Calculated properties

* Al2Pt4RuMn (No. 166): PET-OMat-S (machine-learned potential) lowest zone-center optical phonon frequency (negative if imaginary) 47.25 cm^-1
* 4H-silicon carbide, at 12 GPa: PBEsol lowest zone-center optical phonon frequency (negative if imaginary) 187.7 cm^-1, average electronic part of the relative permittivity 7.095; vs experimental value: SiC (4H, P63mc) at ambient pressure: electronic permittivity 6.78 (along c)
* Ba2PCl (R-3m), +4.5% uniaxial strain along [1-100]: PBE lowest zone-center optical phonon frequency (negative if imaginary) 61.93 cm^-1
* TiSi2O6 (No. 21): rigid-ion Morse (force field) lowest zone-center optical phonon frequency (negative if imaginary) -55.23 cm^-1
* dhcp Al (P63/mmc): PBEsol lowest zone-center optical phonon frequency (negative if imaginary) 84.58 cm^-1
* ZrAl2BaO6 (No. 155), at 6 GPa: rigid-ion Morse (force field) lowest zone-center optical phonon frequency (negative if imaginary) -236.6 cm^-1
* 1T-tin(IV) selenide (No. 164): MACE-MPA-0+D3(BJ) (machine-learned potential) lowest zone-center optical phonon frequency (negative if imaginary) 116.8 cm^-1
* WTeO6 (P4mm): PBE lowest zone-center optical phonon frequency (negative if imaginary) -148.7 cm^-1
* TiHfSiGe (No. 25): MACE-MPA-0 (machine-learned potential) (remark: doubtful) lowest zone-center optical phonon frequency (negative if imaginary) 45.60 cm^-1
* Cu4As2Se (No. 187): MACE-MPA-0 (machine-learned potential) lowest zone-center optical phonon frequency (negative if imaginary) -63.88 cm^-1
* In2GeSnO7 (No. 8): PBE lowest zone-center optical phonon frequency (negative if imaginary) 76.73 cm^-1
* ScNbSe3 (R-3): PET-OMAD-S (machine-learned potential) lowest zone-center optical phonon frequency (negative if imaginary) -49.47 cm^-1
* Ge3Si3N8 (R3), on the lattice of Zr3Si3N8: PBEsol lowest zone-center optical phonon frequency (negative if imaginary) 149.3 cm^-1
* 1T-PtSe2 (P-3m1): rev-vdW-DF2 lowest zone-center optical phonon frequency (negative if imaginary) 158.7 cm^-1
* WTaAs2 (No. 25): PBEsol lowest zone-center optical phonon frequency (negative if imaginary) 74.80 cm^-1
* cuprous bromide-V: PET-OMAD-S (machine-learned potential) lowest zone-center optical phonon frequency (negative if imaginary) 44.32 cm^-1
* HZO (No. 12): PBE lowest zone-center optical phonon frequency (negative if imaginary) 67.63 cm^-1
* HfVN2 (P4/mmm): SevenNet-l3i5 (machine-learned potential) lowest zone-center optical phonon frequency (negative if imaginary) 108.4 cm^-1
* Ge2Bi2Te5 (No. 8): PET-OMat-S (machine-learned potential) lowest zone-center optical phonon frequency (negative if imaginary) -70.52 cm^-1
* wurtzite magnesium telluride (No. 186), -3.6% biaxial strain in the (0001) plane, other dimensions held: PBEsol lowest zone-center optical phonon frequency (negative if imaginary) 25.73 cm^-1, average electronic part of the relative permittivity 5.636
* GeNbAsO6 (No. 149): MACE-MPA-0 (machine-learned potential) lowest zone-center optical phonon frequency (negative if imaginary) -122.5 cm^-1
* TiZr2N3 (No. 12): PET-MAD-S 1.6 (machine-learned potential) lowest zone-center optical phonon frequency (negative if imaginary) 138.1 cm^-1
* zinc silicon nitride (No. 160): PET-OMat-S (machine-learned potential) lowest zone-center optical phonon frequency (negative if imaginary) 175.6 cm^-1
* hcp Co (P63/mmc): PET-OMat-S (machine-learned potential) lowest zone-center optical phonon frequency (negative if imaginary) 154.0 cm^-1
* BiSbSTe2, sheet: PBEsol lowest zone-center optical phonon frequency (negative if imaginary) 41.17 cm^-1
* GeSnS2 (No. 99): LDA lowest zone-center optical phonon frequency (negative if imaginary) -28.45 cm^-1
* MoWSe4 (No. 187), +2.4% biaxial strain in the (0001) plane, other dimensions held: PET-OMAD-S+D3(BJ) (machine-learned potential) lowest zone-center optical phonon frequency (negative if imaginary) 28.41 cm^-1
* Al2SbBi (No. 160): PBEsol+D3 lowest zone-center optical phonon frequency (negative if imaginary) 38.83 cm^-1
* InLiO (P4/mmm), at 5 GPa: PET-MAD-S 1.6 (machine-learned potential) lowest zone-center optical phonon frequency (negative if imaginary) 144.2 cm^-1
* Pt4MoTaSi6 (No. 6): MACE-MPA-0 (machine-learned potential) lowest zone-center optical phonon frequency (negative if imaginary) 43.58 cm^-1
* BiAsSTe2 (No. 160): PBE+D3(BJ) lowest zone-center optical phonon frequency (negative if imaginary) 43.11 cm^-1
* tantalum phosphide (No. 187), +2.4% biaxial strain in the (0001) plane: PET-OMat-S (machine-learned potential) lowest zone-center optical phonon frequency (negative if imaginary) 326.5 cm^-1